First-principles data

Compound & Space group & Functional & Result & experiment \\
\hline
FeCrO3 & R3c, no. 161 & r²SCAN+U & crystal density 5.22 g/cm^3; formation energy with respect to competing phases 8 meV per atom & FeCrO3 (R-3c): density = 5 g/cm³ \\
V11As12 & R-3, no. 148 & r²SCAN & crystal density 6.31 g/cm^3; formation energy with respect to competing phases 43 meV per atom; cohesion energy 4.32 eV/atom; D(EF) 0.46 per eV per atom & - \\
Hf2Si3Bi2 & P-1, no. 2 & r²SCAN+rVV10 & crystal density 9.31 g/cm^3; formation energy with respect to competing phases 89 meV per atom; cohesion energy 5.12 eV/atom; D(EF) 0.35 per eV per atom & - \\
Sc2Te3 (scandium(III) telluride) & Immm, no. 71 & r²SCAN+rVV10 & crystal density 5.23 g/cm^3; cohesion energy 4.59 eV/atom & Sc2Te3 (phase not stated): density = 5.29 g/cm³, cohesive energy = 4.38 eV per atom (heats of formation) \\
GaNbMoO7 & P-1, no. 2 & r²SCAN+rVV10 & crystal density 5.40 g/cm^3; formation energy with respect to competing phases 17 meV per atom; cohesion energy 5.97 eV/atom & - \\
RbHg2O2 & C2/m, no. 12 & r²SCAN & crystal density 6.06 g/cm^3; formation energy with respect to competing phases 54 meV per atom; cohesion energy 2.16 eV/atom & - \\
Mn4GaSb & P-6m2, no. 187 & r²SCAN & crystal density 7.13 g/cm^3; formation energy with respect to competing phases 101 meV per atom; cohesion energy 3.14 eV/atom; D(EF) 0.35 per eV per atom & - \\
RuSnSi2As5 & P4mm & r²SCAN+rVV10 & crystal density 5.85 g/cm^3; formation energy with respect to competing phases 318 meV per atom; cohesion energy 3.82 eV/atom; D(EF) 0.41 per eV per atom & - \\